Computed values

Calculations on an isolated pair of neutral O and Sb atoms (lowest electronic state found, relative to the separate atoms) with scalar-relativistic r²SCAN (remark: not checked against measurements) yield an interaction energy at a separation of 1.1 Å of 39.75 eV, an interaction energy at a separation of 1.2 Å of 21.51 eV, an interaction energy at a separation of 1.3 Å of 10.12 eV, an interaction energy at a separation of 1.4 Å of 3.249 eV, an interaction energy at a separation of 1.5 Å of -0.732 eV and an interaction energy at a separation of 1.6 Å of -2.885 eV.
Calculations on one Kr atom on free-standing monolayer h-BN with a four-atom hole (one N and its three neighbours) whose 6 rim atoms are replaced by O with HSE06-D3(BJ) on r²SCAN+rVV10 geometries (remark: r2SCAN+rVV10 missed its lab check on the few such cases measured) yield an adsorption energy E_ads in the physisorbed state (negative when bound) of -0.149 eV.
With RPBE, we obtain for F interstitial migration in α-Ti in P63/mmc (path: the lowest for long-range travel) (remark: the same calculation in PBEsol missed its lab check) a ΔVm (> 0 if the migration barrier rises under compression) of 5.5 Å3, a biaxial strain sensitivity of the activation energy for migration, (001) plane, tension positive of -55 meV/%, a lowest (signed) strain coefficient of the migration energy among orientations, under uniaxial tension along [100] of -20 meV/% and a largest (most positive) strain coefficient of the migration energy among orientations, under uniaxial tension along [100] of -15 meV/%.
With r²SCAN+rVV10, we obtain for the reaction HfCl4 → HfCl3* + Cl* on hydroxylated hexagonal La2O3(0001) slab with a surface OH concentration of 10.0 nm⁻² (supercell area of 1.20 nm²) (remark: other bonds change too; the slab has a lower form; the surface has many forms, and lower ones may exist) a Hf-O distance of the bond formed in the reaction, in the product geometry of 2.10 Å and a Cl-La distance of the bond formed in the reaction, in the product geometry of 2.97 Å.
Calculations on gaseous SiF3(acac)⁻ (doublet, anion of: (acetylacetonato)trifluorosilane) with ωB97X-D3(BJ) yield a net Hirshfeld charge on the Si atom of 0.51 e, a least positive Hirshfeld charge at a single F center of -0.31 e, a max. Hirshfeld charge on one F atom of -0.26 e, a Hirshfeld partial charge on the acetylacetonate (acac) group of -0.68 e, a Hirshfeld ρs(Si) of 0.02 and a Hirshfeld spin on each F of 0.00.
With ωB97M-V//ωB97X-D3(BJ), we obtain for the gas-phase dissociation Ru(EtCp)Et⁻ → RuEt⁻ + EtCp (remark: not checked against measurements; spin-contaminated) a dissociation energy at 0 K of 3.99 eV.
Calculations on the (110) facet of CoAl, Al/Co-terminated, with adsorbed CO (A = 0.91 nm²) with rev-vdW-DF2 (remark: not checked against measurements) yield an E_ads per adsorbate at 1.1 nm⁻² (average, negative = bound) of -2.30 eV, an E_ads per adsorbate at 6.6 nm⁻² (average, negative = bound) of -2.23 eV, an E_ads per adsorbate at 8.8 nm⁻² (average, negative = bound) of -2.10 eV, an E_ads per adsorbate at 9.9 nm⁻² (average, negative = bound) of -1.90 eV, an E_ads per adsorbate at 11.0 nm⁻² (average, negative = bound) of -1.73 eV and an E_ads per adsorbate at 13.2 nm⁻² (average, negative = bound) of -1.47 eV.
Calculations on the reaction C2H6* → 2 CH3* on Al/Rh-terminated RhAl(110) with RPBE//rev-vdW-DF2 (remark: the reactant is unbound in this method, so this means little) yield a reaction barrier measured from the adsorbed reactant of 2.78 eV.
Calculations on the gas-phase dissociative ionization e⁻ + AlPhCl → AlPh + Cl⁺ + 2 e⁻ with CCSD(T)//ωB97X-D3(BJ) (remark: not checked against measurements) yield a thermochemical threshold Eth(0 K) of 16.46 eV.
With B3LYP-D4/C-PCM, we obtain for the second intermediate in the aqueous cleavage of the Si-N bond of Si(NH2)3-NH2 (a cluster model of silicon nitride) by water (3 further explicit waters, in pure water, associative path; at this point: adduct) a Si-N bond distance (bond to the leaving group) of 2.085 Å, a new Si–O bond length of 1.757 Å and an angle between the newly formed bond and the leaving-group bond of 177 deg.
With HSE06 on r²SCAN geometries, we obtain for an O atom (neighbours Ga at 1.85 Å (which has 4 O), Zn at 2.00 Å (4 O), Zn at 2.03 Å (3 O), In at 2.32 Å (5 O); 2.37 Å from the defect) at an O vacancy holding one H (charge -1; as H on metal; the missing O was bonded to 2 Ga and 2 Zn; nearest metals Ga at 1.8 Å, Ga at 2.2 Å, Zn at 2.4 Å, Zn at 2.6 Å and Zn at 2.9 Å) in amorphous In-Ga-Zn oxide (In:Ga:Zn = 1:3:6) (remark: such values missed their lab check; a learned potential made the glass; metals trap two of the electrons, and in HSE06 such forms are almost never as stable as charge +1) a C_Q(¹⁷O) of -3.68 MHz and an asymmetry ηQ of the quadrupole coupling tensor of 0.43.
Calculations on the H⁺-consuming complexation of aqueous [TiO(SO4)(H2O)4] by HSO4⁻ yielding [Ti(SO4)2(H2O)4] and H2O (ligand, in any protonation state: sulfate) with ωB97M-V/SMD//B3LYP-D4 with 12 explicit outer waters (remark: not checked against measurements, and ωB97M-V/SMD's mean absolute error on binding constants is 1.8 log units) yield a decimal logarithm of the equilibrium constant K at 25 °C of -4.1 and a standard Gibbs free energy of reaction at 25 °C of 23.4 kJ/mol.
Calculations on Al0.67Sc0.33N:P (wurtzite, 8.33% of anion sites substituted) (no applied stress, one SQS realization with cell contents Al32Sc16P4N44) with GGA-PBEsol (remark: the same calculation in r2SCAN+rVV10 missed its lab check) yield a thickness-extensional coupling factor squared, k_t² of 11.9 %.
Calculations on an N atom (in C8H23N4Zr; bonded to 2 C and Zr, and to 2 W of the surface) of reacted Zr(NMe2)4 (split into C8H23N4Zr (on W) and H (on W)) on clean W(110) (coverage = 0.88/nm2) with r²SCAN on r²SCAN+rVV10 geometries (remark: other products may be lower) yield a ground-state Bader charge of N of -1.30 e, a final-state partial charge on N from Bader analysis, including the charge of the core hole of -1.23 e and a ΔN_Bader of the adsorbate (core-hole state minus ground state, overestimates charge transfer) of 0.76.
Calculations on perovskite CaTiO3 with 1 Y for Ti and 1 Nb for Ti in 8 formula units (lowest arrangement found, stress-free, space group P1, pseudocubic axes a ≤ b ≤ c) with DFT-LDA (remark: the same calculation in r2SCAN+rVV10 missed its lab check; the cell is polar, so this may be a frozen ferroelectric's response) yield an a-axis soft-mode frequency of 96 cm^-1, a soft-mode wavenumber along b of 50 cm^-1, a soft-mode frequency (E ∥ c) of 131 cm^-1, a proportion of the ionic dielectric response along a arising from the soft phonon of 0.39, a Δε_soft/ε_ion along b of 0.54 and a fractional soft-mode contribution to ε_ion along c of 0.21.
Calculations on the decomposition of chemisorbed or physisorbed CHCHN to surface-bound CCHN and H on Al/Ni-terminated NiAl(110) with r²SCAN+rVV10//rev-vdW-DF2 (remark: the same calculation in rev-vdW-DF2 missed its lab check) yield a reaction barrier measured from the adsorbed reactant of 1.01 eV.
Calculations on the gas-phase dissociation SiMe2Br⁻ → SiMeBr + CH3⁻ with ωB97M-V//ωB97X-D3(BJ) (remark: not checked against measurements) yield a dissociation energy at 0 K of 3.96 eV.
Calculations on a surface Si atom (bonded to H and 3 Si; 1.0 Å below the adsorbate-free surface's top heavy atom) beside reacted H2O2 (split into 2 × OH (on Si)) on H-terminated Si(111) (one H per top-layer Si atom) (coverage = 0.87/nm2) with HSE06 ΔSCF on r²SCAN+rVV10 geometries (remark: other products may be lower) yield a Si 2p3/2 core ionization energy (relative to the vacuum level of the surface with no adsorbate, calibrated using one experimental peak) of 104.12 eV and a ΔEB(Si 2p3/2) relative to the substrate line of 0.06 eV.
Calculations on the saddle point for the gas-phase SiBr4 + BH3 → SiHBr3 + BH2Br ligand-exchange reaction (on the singlet potential energy surface) with ωB97X-D3(BJ) yield a magnitude of the imaginary vibrational frequency of 95 cm^-1, a Si–B distance for the extra bond between the two reactants of 2.35 Å, a Si–B Mayer BO (additional inter-reactant bond) of 0.24 and a Hirshfeld charge of the first reactant fragment of 0.13 e.
With LAK on r²SCAN geometries, we obtain for an H atom (neighbours Zn at 1.78 Å (which has 4 O), In at 2.15 Å (6 O); nearest O at 2.10 and 2.46 Å) at interstitial H (charge 0; as H on metal; nearest metals Zn at 1.8 Å, In at 2.2 Å, In at 3.0 Å, Zn at 3.1 Å and Zn at 3.3 Å) in low-density a-InGaZnO4 (ρ = 5.53 g/cm³) (remark: a learned potential made the glass; the structure isn't a minimum in HSE06; this form is never the stable one in HSE06) a s-orbital spin population in the atom's PAW sphere of 0.217 electrons.
With PBEsol + Landauer transport, we obtain for F at the symmetric (11-21)[1-100] tilt GB in Ru (hcp) (substitutional at Ru site, 1.19 solute atoms/nm²) (remark: the same calculation in r2SCAN missed its lab check on pure metals' clean boundaries) an excess specific resistance relative to the clean boundary of 0.124 fΩ m², a specific resistance of 0.522 fΩ m², a mean electron reflection probability of 44.9 % and a Landauer–Büttiker conductance per unit area of 0.8597 ×10¹⁵ S/m².
Calculations on the reaction Si-N + HF → Si-F + H-N of one molecule with one Si-N bond in amorphous SiN:H containing 20 at.% hydrogen (modeled as Si44N62H26) (at one representative 1.76 Å Si–N bond, attacked Si coordinated by 4 N, leaving N by 1 H and 2 Si at 103° and 121° to that bond) with rev-vdW-DF2 on r²SCAN+rVV10 geometries (remark: the same calculation in r2SCAN+rVV10 missed its lab check on reaction energies; the glass is a bond-switching model; the attacked bond doesn't fully break) yield a ΔrE relative to the infinitely separated molecule and glass, negative if exoergic of 0.26 eV.
Calculations on the reaction Ga* + F* + SiI4(g) → GaI* + SiFI3(g) at a top Ga atom (originally bonded to 5 F) on fivefold site of GaF3(01-12) (cell area 2.01 nm²) with r²SCAN+rVV10 (remark: not checked against measurements; a state may be metastable) yield a ΔE of ligand uptake of -0.93 eV.
With HSE06 on r²SCAN+rVV10 geometries, we obtain for a free-standing (0001) film of 5 cation layers cut from layered hexagonal (P63/mmc) GaN (indexed on a 3.3 × 3.3 × 4.7 Å cell, bare) (remark: not checked against measurements; the k-mesh can miss a band edge) an electron affinity from the bulk CBM, averaged over both surfaces of 2.62 eV.